According to ωB97X-D3(BJ), the reactant complex (RC) for the ligand-exchange reaction SiH₃N(CH₃)₂ + Al(CH₃)₂Cl → SiH₂ClN(CH₃)₂ + AlH(CH₃)₂ in the gas phase (singlet state) has an entropy at 298 K and 1 bar relative to the separated reactants of -201.0 J/(mol K), a N-Al distance (additional bond between the two reactants) of 2.04 Å, a N-Al Mayer bond order (additional bond between the two reactants) of 0.49 and a total Hirshfeld charge on the first reactant's atoms of 0.29 e. According to transition-state theory on optB88-vdW//r2SCAN+rVV10, the reaction Ru(tmm)(CO)3 → C7H5O3Ru* + H* (by C-H scission; Ru(tmm)(CO)3 = tricarbonyl(trimethylenemethane)ruthenium) at a full inhibitor layer of 3-hexyne (bound by hexyne → C6H9* + ½ H2; 3.4 per nm²), less one molecule per cell, on bare Co(0001) (1.47 nm² cell, gas at 10 Pa) (remark: not checked against measurements; an unconfirmed saddle; the reference layer relaxed to a lower form; with estimated vibrations) has a Arrhenius activation energy of the reaction from the adsorbed state (250 °C) of 0.79 eV, a log10 of the rate constant of the reaction from the adsorbed state in s⁻¹ (250 °C) of 5.5, a log10 of the reverse rate constant in s⁻¹ (250 °C) of 9.9 and a log10 of the reaction probability per collision (250 °C) of -4.6. According to HSE06 on r2SCAN geometries, the mixed threading dislocation in hexagonal zinc oxide in No. 186 (b = 1/3⟨11-23⟩, line direction [0001], slip plane (1-100), lowest-energy core found, dislocation dipole with 17 Å core separation) (remark: this method missed its lab check) has a highest filled level above the bulk valence band (over both cores, with a bulk gap of 2.54 eV) of 0.14 eV and a lowest empty level above the bulk valence band (over both cores, with a bulk gap of 2.54 eV) of 2.45 eV. According to ωB97X-D3(BJ), gaseous GeH3(OH)⁻ (doublet, anion of: hydroxygermane) (remark: the ion is at best metastable) has a largest H-Ge-O angle of 155 degrees. According to B2GP-PLYP-D3(BJ)//ωB97X-D3(BJ), the gas-phase dissociative ionization e⁻ + Zr(MeCp)Me → Zr(MeCp)⁺ + CH3 + 2 e⁻ (remark: not checked against measurements) has a thermochemical threshold energy at 0 K of 8.40 eV. According to a collision-limit estimate on r2SCAN-D4//PBE0-D3(BJ), the gas-phase reaction TeHI → TeH + I (remark: not checked against measurements; spin-orbit coupling is treated only roughly) has a log10 of an upper bound on the high-pressure rate constant in s⁻¹ (200 °C) of -2.2, a log10 of an upper bound on the high-pressure rate constant in s⁻¹ (300 °C) of 0.8 and a log10 of an upper bound on the high-pressure rate constant in s⁻¹ (400 °C) of 2.9. According to rev-vdW-DF2, the reaction WCl5(g) + 9 SiH3Cl(g) → WSi2(s) + 7 SiCl2(g) + 27/2 H2(g) (remark: this method missed its lab check, putting depositions too far uphill) has an electronic reaction energy of 4.76 eV, a reaction free energy with each gas at 1 bar (200 °C) of -2.09 eV, a reaction free energy with each gas at 1 bar (300 °C) of -3.35 eV and a reaction free energy with each gas at 1 bar (400 °C) of -4.63 eV. At the ωB97M-V//r2SCAN+rVV10 level, SiH₂I₂ adsorption on AlN(0001) covered by NH₂ on 0.75 and NH₃ on 0.25 of the top Al atoms (adsorbed without dissociation, 1.00/nm²) (remark: not checked against measurements; the slab has an unscreened polarization field) shows an adsorption energy (negative if bound) of -0.50 eV. According to ωB97M(2) with measured sublimation enthalpies and rev-vdW-DF2's formation energy of the solid, the reaction Ta(CH3O)5(g) + 2 SiHCl3(g) → TaSi2(s) + 5 CO(g) + 11/2 H2(g) + 6 HCl(g) (remark: the same calculation in ωB97M-V missed its lab check) has a reaction enthalpy at 298 K of 11.96 eV. At the ωB97M-V/SMD//B3LYP-D4 level, the transition state in the aqueous oxidation of the Ge-Si bond of GeH2(SiH3)-SiH3 (a cluster model of SiGe) by peracetic acid (3 further explicit waters, etchant at 1 mol/L, one-step oxidation; at this point: Ge-O forms, Si-O forms, Ge-Si breaks, O-O breaks and 2 H transfers) shows a Ge-Si Wiberg bond order (bond to the leaving group) of 0.74, an intrinsic atomic orbital charge on the central Ge of 0.01 e, an intrinsic atomic orbital charge on the leaving Si of 0.66 e and a Ge-O Wiberg bond order (forming bond) of 0.14. At the RPBE//rev-vdW-DF2 level, MoCl₅/MoSi₂(110) (tetragonal phase, Mo/Si-terminated) (remark: the same calculation in rev-vdW-DF2 missed its lab check on binding energies) shows a harmonic free energy of adsorption at 10 Pa (200 °C) of -2.33 eV, a harmonic free energy of adsorption at 10 Pa (300 °C) of -2.04 eV and a harmonic free energy of adsorption at 10 Pa (400 °C) of -1.74 eV. According to r2SCAN+rVV10, polar orthorhombic (Pca21) ZrO2 with Mg on 3.12% of the cation sites and compensating vacancies on 1.56% of the O sites (clamped to the polar phase's (001) plane at -2% biaxial strain, in its own lowest orientation, one quasi-random Zr31MgO63 cell) (remark: not checked against measurements) has a shortest edge of the pseudocubic cell of 4.957 Å, a middle edge of the pseudocubic cell of 5.156 Å and a longest edge of the pseudocubic cell of 5.285 Å. At the r2SCAN+rVV10 level, the reaction Si-Si + HCl → Si-Cl + H-Si of one molecule with one Si-Si bond in hydrogenated amorphous silicon carbide (SiC:H) with 42% H (modelled as Si40C44H60) (at one 2.49 Å bond picked for a low product, with the attacked Si bonded to 1 H, 2 C and 1 Si, and the leaving Si to 3 C and 1 Si at angles of 98°, 107° and 135° to the bond, with the molecule beside it, before it reacts) (remark: the glass is a bond-switching model) shows a distance from the attacked Si to the leaving Si of 2.48 Å, a distance from the attacked Si to the molecule's Cl of 5.32 Å, a distance from the molecule's Cl to the transferred H of 1.32 Å and a distance from the leaving Si to the transferred H of 5.47 Å. According to PBEsol + Landauer transport, the asymmetric 46.8° grain boundary (1 -12 8)/(14 -3 2) (Σ19) in fcc Rh (remark: the same calculation in r2SCAN missed its lab check) has a specific resistance of 0.338 fΩ m², a mean electron reflection probability (incident from the (1 -12 8) grain) of 43.8 %, a mean electron reflection probability (incident from the (14 -3 2) grain) of 44.6 % and a Landauer conductance per area of 1.306 ×10¹⁵ S/m². According to rev-vdW-DF2, Ru(10-15): cyclo[C(CH₂CH₂)CHCHCHCHCH]* → cyclo[C(CHCH₂)CHCHCHCHCH]* + H* (remark: not checked against measurements) has a reaction energy (each species adsorbed separately) of -0.74 eV. At the LAK on r2SCAN geometries level, an In atom (bonded to 5 O; 3.91 Å from the defect) at an O vacancy (charge +2; the missing O was bonded to 3 In; nearest metals In at 2.3 Å, In at 2.5 Å, In at 2.7 Å, Ga at 3.2 Å and Ga at 3.6 Å) in amorphous InGaZnO4 of low density (4.75 g/cm³) (remark: such values missed their lab check, which had only other elements; a learned potential made the glass; the sign means little, as η is near 1) shows a quadrupole coupling C_Q of ¹¹⁵In of -181 MHz. At the r2SCAN+rVV10 level, Ti-substituted BaTiO₃ perovskite (1 Ti replacing Ba, 1 Ba vacancy, 8-f.u. cell) (lowest-energy configuration found, zero stress, space group Pm) (remark: not checked against measurements) shows a mean bond length of Ba of 2.790 Å, a shortest bond of Ba of 2.607 Å, an effective coordination number of Ba of 10.3, a largest displacement of Ba from its ideal site of 0.51 Å, a mean bond length of Ti of 1.914 Å and a shortest bond of Ti of 1.754 Å. At the r2SCAN ΔSCF on r2SCAN+rVV10 geometries level, a surface Hf atom (bonded to 6 O and H, and to C of the adsorbate; 1.8 Å below the adsorbate-free surface's top heavy atom) beside the adsorbed product of the step O-H* + Hf(MeCp)2Me(OMe) → O-Hf(MeCp)Me(OMe)* + MeCpH on hydroxylated monoclinic HfO2(-111), with 2.3 terminal OH and 2.3 bridging OH per nm² (coverage 0.76 per nm²) (remark: its lab check passed, but had no case like this; the product may have lower forms; less sure for a transition metal in a compound) shows a core-level Hf 4f7/2 binding-energy shift (relative to the substrate's own line) of 0.14 eV, an initial-state part of the Hf 4f7/2 shift (relative to the substrate's own line) of 0.13 eV and a final-state (screening) part of the Hf 4f7/2 shift (relative to the substrate's own line) of 0.01 eV. According to r2SCAN, an Al dopant on a Ru site in cubic RuTi in No. 221 (remark: not checked against measurements) has a solution energy (against bulk Al and bulk Ru) of 1.05 eV. According to TASK, a complex of one oxygen vacancy and one added hydrogen atom near the boundary between an amorphous Al₂O₃ film and bixbyite-phase In₂O₃(001) (site in bixbyite In₂O₃, depth 4.7 Å, origin at interface 1) (remark: one site in one model; a metastable level in HSE06; the passivant doesn't stay bonded at the defect; the same calculation in HSE06 missed its lab check) has a transition level above valence band of bixbyite In2O3 (+2/+1) of 0.27 eV. At the HSE06 on r2SCAN geometries level, an In atom (bonded to 6 O at 2.15 to 2.27 Å) in amorphous InGaZnO_x (In/Ga/Zn molar ratio 4/2/3) (pristine structure from quench run 1) (remark: such values missed their lab check, which had only other elements; a learned potential made the glass) shows a quadrupole coupling C_Q of ¹¹⁵In of -140 MHz. At the ωB97M-V//ωB97X-D3(BJ) level, the gas-phase dissociative electron attachment e⁻ + Zn(NHMe)2 → Zn(NHMe)⁻ + NHMe (remark: not checked against measurements) shows a thermochemical threshold energy at 0 K of 2.00 eV. According to PBE0-D3(BJ)//ωB97X-D3(BJ), the reactant complex (RC) for the ligand-exchange reaction RuCl₂(CO)₃ + Si₂H₆ → RuHCl(CO)₃ + SiH₃SiH₂Cl in the gas phase (singlet state) (remark: not checked against measurements) has an enthalpy at 298 K relative to the separated reactants of -71.4 kJ/mol. At the PBEsol level, cubic Li₃Pd in No. 225 (geometry optimized at the r²SCAN level) shows a mean Fermi velocity of 8.34 ×10⁵ m/s. According to r2SCAN with HSE06 band edges, Mo on Si's site in GeSi3 in P-4m2 (an ordered alloy, on the 1c site with 4 Si neighbours at a mean 2.36 Å) (remark: less sure for a partly filled d or f shell; a charge may not be stable; this method missed its lab check) has a transition level above valence band (0/-1) of 0.85 eV and a transition level below conduction band (0/-1) of 0.07 eV. According to r2SCAN, polar o-HfO₂ with 3.12% of the cations replaced by Sr and 1.56% of the O sites left vacant as compensation (epitaxially strained to the (111) plane of the polar phase at -3% biaxial strain, in its own lowest-energy orientation, single Hf₃₁SrO₆₃ SQS) (remark: not checked against measurements) has a shortest edge of the pseudocubic cell of 4.997 Å, a middle edge of the pseudocubic cell of 5.023 Å and a longest edge of the pseudocubic cell of 5.192 Å. At the r2SCAN level, hexagonal Li₅N₃Ni₃ in No. 189 (remark: not checked against measurements) shows a share of the projected density of states at the Fermi level (Li s orbitals) of 4 %, a share of the projected density of states at the Fermi level (Li p orbitals) of 2 %, a share of the projected density of states at the Fermi level (Ni s orbitals) of 1 %, a share of the projected density of states at the Fermi level (Ni p orbitals) of 3 %, a share of the projected density of states at the Fermi level (Ni d orbitals) of 58 % and a share of the projected density of states at the Fermi level (N p orbitals) of 32 %. According to r2SCAN, a Ga atom (bonded to 5 O; 2.54 Å from the defect) at interstitial H (charge +1; as a hydroxyl; nearest metals Ga at 2.5 Å, Ga at 2.5 Å, Zn at 2.6 Å, Zn at 2.9 Å and Ga at 3.1 Å) in amorphous Ga-Zn-O with Ga:Zn = 5:1 (remark: not checked against measurements; a learned potential made the glass; without the cell's charged background, about 0.2 eV higher per unit of positive charge; with the core hole its sign may differ) has an initial-state Ga 1s binding-energy shift (relative to its element's mean in the defect-free film) of 0.00 eV and an initial-state Ga 1s binding-energy shift (relative to the same atom without the defect) of 0.44 eV. At the r2SCAN level, Cu self-diffusion along the Σ27 (115)[1-10] symmetric tilt grain boundary in fcc Cu (remark: this method missed its lab check) shows a formation energy of the Cu vacancy of 0.86 eV and a formation energy of the Cu self-interstitial of 1.44 eV. At the HSE06-D3(BJ)//r2SCAN+rVV10 level, the reaction Si3H8(g) → Si3H7* + H* (dissociative adsorption) at two bonded surface atoms (bare Si and bare Si) on (110)-oriented Si with an otherwise H-saturated surface (lateral cell size 1.25 nm²) (remark: r2SCAN+rVV10 missed its lab check on barriers) shows an activation barrier (from the adsorbed state) of 0.43 eV, a transition-state energy (relative to the separated reactants) of -0.41 eV, a reverse barrier of 2.27 eV and an overall barrier (largest rise from any state to a later one) of 0.43 eV. According to binary-encounter-Bethe (BEB) theory on Hartree-Fock orbitals with an ωB97M-V threshold, gaseous BI (name: boron monoiodide) (remark: not checked against measurements) has a peak total electron-impact ionization cross section of 7.33 Å² and an electron energy at the peak of the ionization cross section of 55 eV. According to HSE06, a B dopant on a C site adjacent to an O dopant on a C site in 4H-silicon carbide in No. 186 (4H polytype, charge 0, spin 1/2, on the hexagonal site of C and the quasi-cubic site of C, about Cs symmetry, nucleus: C with 4 Si at 1.87 to 1.88 Å, 1.87 Å from the atom with the most spin) has an isotropic ¹³C hyperfine coupling a of 7.14 MHz, an axial ¹³C hyperfine coupling b (A∥ = a + 2b) of 3.48 MHz, a net spin on the atom (in its Voronoi cell) of 0.041 electrons, a net s spin on the atom (in its PAW sphere) of 0.001 electrons and a net p spin on the atom (in its PAW sphere) of 0.009 electrons.